{"compound": "BaPdO3", "space_group": "R-3m, #166", "method": "r²SCAN", "E(VB) − E(VB−1) [eV]": 0.00}
{"compound": "Y2In2SeS3", "space_group": "P3m1, #156", "method": "r2SCAN+rVV10", "E(VB) − E(VB−1) [eV]": 1.13}
{"compound": "Ag2PbTiF8", "space_group": "P2/m, #10", "method": "r²SCAN", "E(VB) − E(VB−1) [eV]": 0.22}
{"compound": "C22H30N4O12Zn3", "space_group": "P-1, #2", "method": "r2SCAN+rVV10", "E(VB) − E(VB−1) [eV]": 0.54}
{"compound": "Zr4ON3F5", "space_group": "P21/c, #14", "method": "r²SCAN", "E(VB) − E(VB−1) [eV]": 0.00}
{"compound": "CsKPo", "space_group": "P4/nmm, #129", "method": "r2SCAN+rVV10", "E(VB) − E(VB−1) [eV]": 0.00}
{"compound": "barium hexafluorostannate", "space_group": "Fm-3m, #225", "method": "r²SCAN", "E(VB) − E(VB−1) [eV]": 0.00}
{"compound": "LiSrLaS3", "space_group": "Pnma, #62", "method": "r²SCAN", "E(VB) − E(VB−1) [eV]": 0.01}
{"compound": "platinum diselenide", "space_group": "R-3m, #166", "method": "r2SCAN+rVV10", "E(VB) − E(VB−1) [eV]": 0.53}
{"compound": "Li2CuIBr2", "space_group": "Cmc21, #36", "method": "r2SCAN+rVV10", "E(VB) − E(VB−1) [eV]": 0.00}
{"compound": "shortite Na2Ca2(CO3)3", "method": "r²SCAN", "E(VB) − E(VB−1) [eV]": 0.19}
{"compound": "Al2SnOCl6", "space_group": "P21/c, #14", "method": "r2SCAN+rVV10", "E(VB) − E(VB−1) [eV]": 0.00}
{"compound": "RbAg2F7", "space_group": "C2/c", "method": "r²SCAN", "E(VB) − E(VB−1) [eV]": 0.00}
{"compound": "MgCd2O3", "space_group": "P-3m1, #164", "method": "r²SCAN", "E(VB) − E(VB−1) [eV]": 0.00}
{"compound": "C8H5F", "space_group": "P21/c, #14", "method": "r2SCAN+rVV10", "E(VB) − E(VB−1) [eV]": 0.00}
{"compound": "RbK2In3Br6", "space_group": "C2/m, #12", "method": "r2SCAN+rVV10", "E(VB) − E(VB−1) [eV]": 0.07}
{"compound": "pyrite-type CdS2", "space_group": "Pa-3", "method": "r²SCAN", "E(VB) − E(VB−1) [eV]": 0.00}
{"compound": "K2CuHCl6", "space_group": "P21/c, #14", "method": "r2SCAN+rVV10", "E(VB) − E(VB−1) [eV]": 0.00}
{"compound": "RbHoSnI6", "space_group": "P312, #149", "method": "r2SCAN+rVV10", "E(VB) − E(VB−1) [eV]": 0.66}
{"compound": "CuScSnS3", "space_group": "P21/m, #11", "method": "r²SCAN", "E(VB) − E(VB−1) [eV]": 0.13}
{"compound": "scheelite-type silver pertechnetate", "method": "r²SCAN", "E(VB) − E(VB−1) [eV]": 0.05}
{"compound": "Ba2BiCl", "space_group": "R-3m, #166", "method": "r2SCAN+rVV10", "E(VB) − E(VB−1) [eV]": 0.00}
{"compound": "CsNaPo", "space_group": "P4/nmm, #129", "method": "r2SCAN+rVV10", "E(VB) − E(VB−1) [eV]": 0.00}
{"compound": "PmOI", "space_group": "P4/nmm, #129", "method": "r2SCAN+rVV10", "E(VB) − E(VB−1) [eV]": 0.00}
{"compound": "strontium tungstate", "space_group": "P21/c, #14", "method": "r²SCAN", "E(VB) − E(VB−1) [eV]": 0.00}
{"compound": "Cu2InAlSe2S2", "space_group": "P1", "method": "r²SCAN", "E(VB) − E(VB−1) [eV]": 0.04}
{"compound": "CsPrCr2O8", "space_group": "P-3m1, #164", "method": "r²SCAN", "E(VB) − E(VB−1) [eV]": 0.02}
{"compound": "BiCl3", "space_group": "P-31m", "method": "r2SCAN+rVV10", "E(VB) − E(VB−1) [eV]": 0.05}
{"compound": "Ca8AuBi5", "space_group": "I-4", "method": "r2SCAN+rVV10", "E(VB) − E(VB−1) [eV]": 0.00}
{"compound": "RbAgCl2", "space_group": "Cmcm", "method": "r2SCAN+rVV10", "E(VB) − E(VB−1) [eV]": 0.13}
{"compound": "Sr2CaAs2", "space_group": "P-3m1", "method": "r2SCAN+rVV10", "E(VB) − E(VB−1) [eV]": 1.10}
{"compound": "InGeS3", "space_group": "P-31m", "method": "r2SCAN+rVV10", "E(VB) − E(VB−1) [eV]": 0.37}